Calculated properties

| Formula | Symmetry | Theory | Hole effective mass along the a axis [m_e] | c-axis hole effective mass [m_e] |
|---|---|---|---|---|
| RbK2Sn2Br7 | Imm2 | r2SCAN+rVV10 | 0.20 | 1.3 |